{"formula": "GeSi5", "sg": "C2/m", "xc": "r2SCAN", "remark": "without LO-TO splitting", "highest-frequency Γ mode without LO–TO splitting [1/cm]": 507}